Computed values

Q: What does PBE give for Ag8Te5Se3 (space group P1)?
A: The energy above competing phases is 19 meV/atom.

Task: estimate the r²SCAN result for Rh6Nb2B (space group R-3m, no. 166).
Answer: energy above competing phases 48 meV/atom and states at Fermi level 0.50 per eV per atom